Calculated properties

r2SCAN, harmonic gives Ga5 O14 Si1 Sm3 (P3) (element: Sm) a r2SCAN rms vibrational amplitude of Sm per Cartesian direction at 298 K of 0.076 Å.